Simulation summary

compound	symmetry	theory	remark	bulk modulus [GPa]	experimental value
Cd₂Zn₅S₆Se	R3m	SevenNet-l3i5 (machine-learned potential)	-	62	-
CaPb₃	Pm3̄m	GGA-PBEsol	-	44	-
Mn	Im-3m	MACE-MPA-0 (machine-learned potential)	not the ground state	115	Mn (I-43m): bulk modulus = 118 GPa (293 K)
Zr₄PtSi₃	Pm	MACE-MPA-0 (machine-learned potential)	-	137	-